r2SCAN+U+rVV10 predicts that MgNiCo5O12 in P1 has a valence band DOS mass of 6.1 mₑ, a 300 K effective density of valence-band states NV of 3.8e+20 cm⁻³ and a valence-band separation Ev1 − Ev2 within the VBM spin channel of 0.00 eV.
r2SCAN+rVV10 predicts that triclinic AgCuBr6 in #2 has a valence band DOS mass of 3.2 mₑ, a 300 K effective density of valence-band states NV of 1.5e+20 cm⁻³ and a valence-band separation Ev1 − Ev2 within the VBM spin channel of 0.10 eV.
r2SCAN+rVV10 gives WO2F2 in Cmcm a valence band DOS mass of 5.1 mₑ, a 300 K effective density of valence-band states NV of 2.9e+20 cm⁻³ and an energy separation ΔE to the next valence band of 0.00 eV.
r2SCAN+rVV10 gives monoclinic TaAsO4 in #12 a valence band DOS mass of 4.3 mₑ, a 300 K effective density of valence-band states NV of 2.3e+20 cm⁻³ and an energy separation ΔE to the next valence band of 0.27 eV.
r2SCAN+rVV10 gives monoclinic RhBrCl2 in #12 a valence band DOS mass of 1.8 mₑ, a 300 K effective density of valence-band states NV of 5.8e+19 cm⁻³ and an energy separation ΔE to the next valence band of 0.30 eV.
r2SCAN+rVV10 predicts that (O2)Bi2F6 in Cmce has a valence band DOS mass of 2.7 mₑ, a 300 K effective density of valence-band states NV of 1.1e+20 cm⁻³ and a valence-band separation Ev1 − Ev2 within the VBM spin channel of 0.17 eV.
r2SCAN+rVV10 gives triclinic Na2C6O4Br2·4H2O in #2 a valence band DOS mass of 7.8 mₑ, a 300 K effective density of valence-band states NV of 5.4e+20 cm⁻³ and an energy separation ΔE to the next valence band of 0.02 eV.
r2SCAN+rVV10 gives orthorhombic TmAlS3 in #40 a valence band DOS mass of 3.5 mₑ, a 300 K effective density of valence-band states NV of 1.7e+20 cm⁻³ and an energy separation ΔE to the next valence band of 0.03 eV.
r2SCAN+rVV10 predicts that monoclinic C3H4CuN3S in #14 has a valence band DOS mass of 14 mₑ, a 300 K effective density of valence-band states NV of 1.3e+21 cm⁻³ and an energy separation ΔE to the next valence band of 0.00 eV.
r2SCAN+U+rVV10 predicts that monoclinic MnPuCl6 in #12 has a valence band DOS mass of 6.6 mₑ, a 300 K effective density of valence-band states NV of 4.2e+20 cm⁻³ and a valence-band separation Ev1 − Ev2 within the VBM spin channel of 0.01 eV.
r2SCAN+rVV10 gives Zr2Te4O11Cl2 in P-1 a valence band DOS mass of 1.1 mₑ, a 300 K effective density of valence-band states NV of 2.8e+19 cm⁻³ and an energy separation ΔE to the next valence band of 0.22 eV.
r2SCAN+U+rVV10 gives triclinic Cu2MnBr8 in #2 a valence band DOS mass of 7.2 mₑ, a 300 K effective density of valence-band states NV of 4.8e+20 cm⁻³ and a valence-band separation Ev1 − Ev2 within the VBM spin channel of 0.01 eV.
r2SCAN+rVV10 gives monoclinic UTe2Br2 in #12 a valence band DOS mass of 3.4 mₑ, a 300 K effective density of valence-band states NV of 1.6e+20 cm⁻³ and a valence-band separation Ev1 − Ev2 within the VBM spin channel of 0.13 eV.
r2SCAN+rVV10 gives α-GeSe in Pnma a valence band DOS mass of 1.3 mₑ, a 300 K effective density of valence-band states NV of 3.8e+19 cm⁻³ and an energy separation ΔE to the next valence band of 0.36 eV.
r2SCAN+rVV10 predicts that triclinic magnesium hexafluoroantimonate in #2 has a valence band DOS mass of 16 mₑ, a 300 K effective density of valence-band states NV of 1.7e+21 cm⁻³ and an energy separation ΔE to the next valence band of 0.01 eV.
r2SCAN+rVV10 predicts that monoclinic SrAs2O4 in #5 has a valence band DOS mass of 5.6 mₑ, a 300 K effective density of valence-band states NV of 3.3e+20 cm⁻³ and an energy separation ΔE to the next valence band of 0.11 eV.